Within RPBE//r2SCAN+rVV10, dichlorodimethylsilane adsorbed on Ru(0001) (clean surface) (cell footprint 1.01 nm²) (remark: not checked against measurements) is found to have a molecular adsorption energy (negative if bound) of 0.53 eV. Within rev-vdW-DF2, CH3CH2CHCH2 on the (111) surface of rhodium (remark: this method missed its lab check) is found to have an adsorption energy (negative if bound) of -1.36 eV and a formation energy (against CH4(g) and H2(g)) of 2.11 eV. Within r2SCAN, an O atom (bonded to 3 Ga; 2.65 Å from the defect) at an O vacancy holding two H (charge +2; as one H on metal and a hydroxyl; the missing O was bonded to 3 Ga; nearest metals Ga at 1.8 Å, Ga at 1.8 Å, Ga at 2.6 Å, Ga at 3.1 Å and Ga at 3.5 Å) in amorphous-phase Ga2O3 (remark: not checked against measurements; a learned potential made the glass; without the cell's charged background, about 0.2 eV higher per unit of positive charge; with the core hole its sign may differ) is found to have an initial-state O 1s binding-energy shift (relative to its element's mean in the defect-free film) of 0.54 eV and an initial-state O 1s binding-energy shift (relative to the same atom without the defect) of 0.42 eV. wurtzite AlN with 16.7% Sb on the cation sublattice (fully relaxed, single Al40Sb8N48 SQS) was studied in r2SCAN (remark: not checked against measurements), where its lattice constant a equals 3.192 Å and its lattice constant c equals 5.139 Å. SiMe3F adsorbed on bare RuAl(110) (coverage 1.00 per nm², reacted: split into SiC2H6F (on Ru) and CH3 (on Ru), 1 Si-C bond opened) was studied in vdW-DF2 (remark: the same calculation in r2SCAN+rVV10 missed its lab check; other products may be lower), where its reactive adsorption energy from the gas (negative if exothermic) equals 0.09 eV. Within optB88-vdW//rev-vdW-DF2, Al(CH3)2Cl on the (111) surface of molybdenum (remark: the same calculation in rev-vdW-DF2 missed its lab check on binding energies) is found to have a harmonic free energy of adsorption at 10 Pa (200 °C) of -1.72 eV, a harmonic free energy of adsorption at 10 Pa (300 °C) of -1.42 eV and a harmonic free energy of adsorption at 10 Pa (400 °C) of -1.14 eV. Within PBEsol on r2SCAN+rVV10 geometries, a freestanding Hf0.5Zr0.5O2 membrane with (101) faces and 7 cation layers, derived from the monoclinic P21/c polymorph (alternating Hf/Zr atomic layers, clean surfaces) (remark: not checked against measurements) is found to have a surface energy (mean of both faces) of 1.68 J/m2, an energy relative to the bulk monoclinic (P21/c) phase of 617.8 meV per cation and a magnitude of the difference between its faces' vacuum levels of 0.02 eV. a single gas-phase pair of neutral Ge and Ru atoms (lowest-lying state found, unrestricted orbitals) was studied in scalar-relativistic r2SCAN, where its net number of unpaired spins (1.4 Å apart) equals 0.00, its net number of unpaired spins (1.5 Å apart) equals 2, its net number of unpaired spins (1.6 Å apart) equals 2, its net number of unpaired spins (1.8 Å apart) equals 2 and its net number of unpaired spins (2 Å apart) equals 2. A vacancy of O next to a vacancy of O in HfO2 (space group Pca21) (charge -1, spin 1/2, on the O site with 4 Hf at a mean 2.18 Å and the O site with 4 Hf at a mean 2.18 Å, about C1 symmetry, nucleus: Hf with 6 O at 2.04 to 2.23 Å, 3.84 Å from the atom with the most spin) was studied in PBEsol on HSE06 geometries (remark: this charge is never the stable one; the electron may be partly the host's own), where its net spin on the atom (in its Voronoi cell) equals 0.091 electrons. The reaction N-H* + TiCl4 → N-TiCl3* + HCl at a full inhibitor layer of acetylacetone (enol) (bound by Hacac + NH2* → C5H7O2* + NH3; 3.4 per nm²), less one molecule per cell, on a-Si3N4 with 4.3 NH2/nm² and 4.3 NH/nm² (1.16 nm² slab cell, gas phase at 10 Pa) was studied in transition-state theory on r2SCAN+rVV10 (remark: not checked against measurements; its edge-sharing tetrahedra may be unusually reactive; one patch of a glass that a learned potential made; the slab has a lower form; with estimated vibrations), where its Arrhenius activation energy of the reaction from the adsorbed state (250 °C) equals 2.01 eV, its log10 of the prefactor of the reaction from the adsorbed state in s⁻¹ (250 °C) equals 13.1, its log10 of the rate constant of the reaction from the adsorbed state in s⁻¹ (250 °C) equals -6.3, its log10 of the reverse rate constant in s⁻¹ (250 °C) equals 11.4 and its log10 of the reaction probability per collision (250 °C) equals -14.0. The reaction Si-H* + Ru(EtCp)2 → Si-Ru(EtCp)* + EtCpH (Ru(EtCp)2 = bis(ethylcyclopentadienyl)ruthenium) at a full inhibitor layer of butylphosphonic acid (bound by BuPO3H2 + H* → PC4H10O3* + H2; 5.1 per nm²) on Si(100)-(2×1) with two H per dimer, one on each dimer atom (1.18 nm² slab cell, gas phase at 10 Pa) was studied in transition-state theory on rev-vdW-DF2//r2SCAN+rVV10 (remark: not checked against measurements; a surface atom is drawn up, over an unknown barrier; from a constrained structure, not a true saddle; its electronic state is in doubt; other bonds change too; with estimated vibrations), where its Arrhenius activation energy of the reaction from the adsorbed state (250 °C) equals 5.83 eV, its log10 of the rate constant of the reaction from the adsorbed state in s⁻¹ (250 °C) equals -44.8 and its log10 of the reaction probability per collision (250 °C) equals -58.8. The B_Al-O_N complex in AlN (charge-state-specific ground-state geometry) was studied in HSE06 (remark: not checked against measurements), where its relaxation volume (charge +1, Fermi level at the valence band top) equals -7.2 Å³, its relaxation volume (charge +1, Fermi level at the conduction band bottom) equals -0.2 Å³, its slope of the formation energy with tensile biaxial strain in the (001) plane (charge +1, Fermi level at the valence band top) equals 193 meV/%, its slope of the formation energy with tensile strain under uniaxial stress along [100] (charge +1, Fermi level at the valence band top, minimum over orientations) equals 31 meV/% and its slope of the formation energy with tensile strain under uniaxial stress along [100] (charge +1, Fermi level at the valence band top, maximum over orientations) equals 143 meV/%. polar o-ZrO2 co-doped on the cation sublattice with Sc (6.25%) and Ta (6.25%) (no applied stress, Zr28Sc2Ta2O64 quasirandom supercell (one configuration), homogeneous reversal via polar-spacer layer interchange) was studied in r2SCAN+rVV10 (remark: this method missed its lab check; another path to the same state is lower; real films switch at far lower fields), where its intrinsic coercive field from the path's steepest slope (forward) equals 15.0 MV/cm and its intrinsic coercive field from the path's steepest slope (backward) equals 14.3 MV/cm. the gas-phase reaction ZnH(NiPr2) → ZnH + NiPr2 was studied in ωB97M-V//PBE0-D3(BJ) in PySCF (remark: not checked against measurements; unsure, as CCSD(T) disagrees), where its bond dissociation enthalpy at 298 K equals 299.2 kJ/mol. Within r2SCAN+rVV10, the etch step HF(g) → F (on 1 Ti) + H (on 1 O) (HF splitting its H-F bond, starting over Ti and O) on tetragonal SrTiO3(001) (clean, TiO2-terminated) (simulation cell with a 1.21 nm² cross-section parallel to the surface) (remark: not checked against measurements; no saddle was found) is found to have an activation barrier (from the start of the path) of 0.00 eV. Within r2SCAN, Pt_Ga in GaAs (total magnetic moment 1 μB for q = 0 and 0 μB for q = -1) (remark: the spin is unsure; a lower electronic state was found; such values missed their lab check) is found to have a relaxation energy (charge 0, from the geometry of charge -1) of 0.16 eV, a Huang Rhys factor (charge 0, from the geometry of charge -1) of 15, an effective phonon energy (charge 0, along the 0/-1 configuration coordinate) of 10 meV, a relaxation energy (charge -1, from the geometry of charge 0) of 0.14 eV, a Huang Rhys factor (charge -1, from the geometry of charge 0) of 14 and an effective phonon energy (charge -1, along the 0/-1 configuration coordinate) of 9 meV. Within ωB97M-V/SMD//B3LYP-D4, Si-Br scission by OH⁻ (aq., Si(SiH3)3-Br cluster for post-halogen-etch Si) (adduct-free direct pathway, 1 M etchant, 3 added explicit waters) (remark: this method missed its lab check; rough, as its top isn't a saddle) is found to have a Gibbs energy barrier at 25 °C (largest rise from the reactants or any minimum reached first) of 38.5 kJ/mol and a log10 of the Eyring rate per bond in s⁻¹ (25 °C, 1 mol/L of etchant) of 6.0. Within r2SCAN, Zn at the coincidence interface of Ru(0001) with β-Si3N4(0001) (areal solute density 1/1.58 nm⁻², commensurate 25:3 surface cells, θ = 30°, ε(Si3N4) = 2.6%, 2.6%) (remark: this method missed its lab check; an idealized interface, with no sites tried inside the Si3N4) is found to have a Rice-Wang change in the work of separation per solute atom (negative if embrittling) (solute on the Ru fracture surface) of -0.34 eV and a change in the work of separation per area (solute on the Ru fracture surface) of -0.03 J/m². The reaction H2O(g) → O(surface) + H2(g) on clean Cu(100) surface after uptake of 1.0 O atoms/nm² (simulation cell with a 1.01 nm² cross-section parallel to the surface) was studied in RPBE//r2SCAN+rVV10 (remark: r2SCAN+rVV10 missed its lab check), where its mean reaction energy (from zero up to this coverage) equals 0.85 eV. The reaction In(CH3)2* → InCH3* + CH3* (decomposition of an adsorbed fragment; the group's CH3 moves to a surface Ge atom that is three or more bonds from its site, and its In atom bonds to a surface Ge atom that is two bonds from its site) at the two atoms of one dimer (Ge-In(CH3)2 and Ge-CH3) on Si(001) 2×1 surface with the first layer replaced by Ge, without co-adsorbates (cell cross-section 2.36 nm² parallel to the surface) was studied in RPBE//r2SCAN+rVV10 (remark: not checked against measurements), where its reaction energy (to the product, at the best site found) equals -0.57 eV. TaN (space group P-6m2) (WC-type structure, in tension along [0001], other stresses relaxed) was studied in r2SCAN, where its distance between the Ta-N neighbours that the load stretches most (at 0% tensile strain) equals 2.226 Å, its distance between the Ta-N neighbours that the load stretches most (at 1% tensile strain) equals 2.233 Å, its distance between the Ta-N neighbours that the load stretches most (at 2.5% tensile strain) equals 2.244 Å, its distance between the Ta-N neighbours that the load stretches most (at 5% tensile strain) equals 2.264 Å, its distance between the Ta-N neighbours that the load stretches most (at 7.5% tensile strain) equals 2.284 Å and its distance between the Ta-N neighbours that the load stretches most (at 10% tensile strain) equals 2.306 Å. TiN-capped fcc Rh(111) with a thin, melt-quenched cap (44 atoms/nm² layer, averaged over 2 samples, 100 Å² surface cell) was studied in r2SCAN + Boltzmann transport (remark: this method missed its lab check; a learned potential made the layer; so thin a layer can crystallize, which makes the result depend on the cell), where its diffuseness 1 - p of electron scattering (share of drift momentum lost, 0 if specular) equals 0.818 and its added resistivity times thickness per surface of a thick film equals 4.24 μΩ cm nm. Within PBEsol ΔSCF on r2SCAN+rVV10 geometries, a surface Si atom (bonded to 3 O, and to O of the adsorbate; 1.8 Å below the adsorbate-free surface's top heavy atom) beside the adsorbed product of the step OH* + CF3COOH → O2CCF3* + H2O on am-SiO2 with a surface OH concentration of 4.1 per nm² (0.69 nm⁻² coverage) (remark: its lab check passed, but had no case like this; one small patch, and a learned potential made the glass; the surface is metastable, as it has a lower form; the product may have lower forms) is found to have a core-level Si 2p3/2 binding energy (from the vacuum level of the adsorbate-free surface, calibrated to one measured line) of 109.04 eV and a core-level Si 2p3/2 binding-energy shift (relative to the substrate's own line) of 0.45 eV. CoH(PF3)4/SiH3CH3 thermal ALD of CoSi (CoH(PF3)4 dosed first) on Co/Si-terminated CoSi(100) (doses: 10 Pa for 2 s then 100 Pa for 10 s, with 5 s purges) was studied in a mean-field microkinetic model on RPBE//rev-vdW-DF2 (worse than guessing on published processes) (remark: this model missed its lab check; growth from the precursor alone may be false; saturation is unsure, as dense layers rebuild the surface; no growth of CoSi, with solid C favoured; that may be false, as this functional puts deposition too far uphill), where its net Co growth per cycle (100 °C) equals 0.00 atoms/nm², its net Si growth per cycle (100 °C) equals 0.00 atoms/nm², its net Co growth per cycle (200 °C) equals 0.00 atoms/nm², its net Si growth per cycle (200 °C) equals 0.00 atoms/nm², its net Co growth per cycle (300 °C) equals 0.00 atoms/nm² and its net Si growth per cycle (300 °C) equals 0.00 atoms/nm². Within transition-state theory on r2SCAN+rVV10, tricarbonyl(trimethylenemethane)ruthenium adsorbed on a full inhibitor layer of ethanol (bound by EtOH → C2H5O* + ½ H2; 4.2 per nm²), less one molecule per cell, on Pt(111) (clean surface) (cell footprint 1.67 nm²) (remark: not checked against measurements; with estimated vibrations) is found to have a Arrhenius activation energy of molecular desorption (250 °C) of 0.67 eV, a log10 of the prefactor of molecular desorption in s⁻¹ (250 °C) of 17.6, a log10 of the rate constant of molecular desorption in s⁻¹ (150 °C) of 9.6, a log10 of the rate constant of molecular desorption in s⁻¹ (250 °C) of 11.1 and a log10 of the rate constant of molecular desorption in s⁻¹ (350 °C) of 12.1. An O atom (bonded to 2 In and 2 Zn; 3.46 Å from the defect) at interstitial H (charge +1; as a hydroxyl; nearest metals In at 2.6 Å, In at 2.6 Å, Zn at 2.7 Å, Zn at 2.8 Å and Zn at 3.0 Å) in a-In-Zn-O (cation ratio In:Zn = 2:1) was studied in HSE06 on r2SCAN geometries (remark: such values missed their lab check; a learned potential made the glass; includes a lasting rearrangement of the glass; the sign means little, as η is near 1), where its quadrupole coupling C_Q of ¹⁷O equals 1.96 MHz. Within PBEsol on HSE06 geometries, the B_C-V_C complex in 4H-SiC (space group P6_3mc) (4H polytype, charge 0, spin 1/2, on the quasi-cubic site of C and the quasi-cubic site of C, about C1 symmetry, nucleus: Si with 3 C at 1.86 to 1.92 Å, 3.01 Å from the atom with the most spin) (remark: rough, as it's sensitive to the k-mesh; the isotropic part lacks core polarization) is found to have an isotropic ²⁹Si hyperfine coupling a of -49.1 MHz and an axial ²⁹Si hyperfine coupling b (A∥ = a + 2b) of -8.67 MHz. CH3CH(CH3)NH* → CH3CH(CH3)N* + H* on Al/Ni-terminated NiAl(110) was studied in harmonic transition-state theory on r2SCAN+rVV10//rev-vdW-DF2 (remark: the same calculation in rev-vdW-DF2 missed its lab check on barriers), where its log10 of the forward rate constant in s⁻¹ (200 °C) equals 5.8, its log10 of the forward rate constant in s⁻¹ (300 °C) equals 7.1, its log10 of the forward rate constant in s⁻¹ (400 °C) equals 8.0 and its log10 of the backward rate constant in s⁻¹ (300 °C, per site at unit coverages) equals 3.2. Within optB88-vdW//rev-vdW-DF2, the reaction SiH2Cl2* → SiH2Cl* + Cl* on Si-terminated Mo3Si(110) (remark: the same calculation in rev-vdW-DF2 missed its lab check) is found to have an activation barrier from the adsorbed reactant of 0.33 eV and an energy of the transition state relative to the gas-phase reactant of -1.11 eV. An O atom (bonded to 3 In and 1 Zn; to 2 In and 2 Zn without the defect; 2.75 Å from the defect) at an O vacancy holding two H (charge 0; as two H on metals; the missing O was bonded to 4 In and 1 Zn; nearest metals Zn at 1.7 Å, In at 2.4 Å, In at 2.6 Å, In at 2.7 Å and In at 2.7 Å) in a-In-Zn-O (cation ratio In:Zn = 5:1) was studied in HSE06 on r2SCAN geometries (remark: such values missed their lab check; a learned potential made the glass), where its quadrupole coupling C_Q of ¹⁷O equals -2.35 MHz. Within HSE06 on r2SCAN geometries, an O atom (bonded to 2 In and 2 Zn; 3.63 Å from the defect) (the higher in coupling of 2 such) at an O vacancy (charge 0; the missing O was bonded to 2 In and 2 Zn; nearest metals Zn at 1.7 Å, In at 1.8 Å, In at 2.0 Å, Zn at 2.4 Å and Zn at 3.1 Å) in amorphous In-Ga-Zn oxide (In:Ga:Zn = 5:1:6) (remark: such values missed their lab check; a learned potential made the glass) is found to have a quadrupole coupling C_Q of ¹⁷O of 3.09 MHz. Within r2SCAN+rVV10, the reaction Sc(acac)* + F* + Hacac(g) → Sc(acac)2* + HF(g) at a top Sc atom (originally bonded to 6 F) on hexacoordinate site on the (100) face of ScF3 (simulation cell with a 1.62 nm² cross-section parallel to the surface) (remark: not checked against measurements; a state may be metastable; crowded by its periodic images) is found to have a reaction energy of the ligand's uptake of 0.10 eV.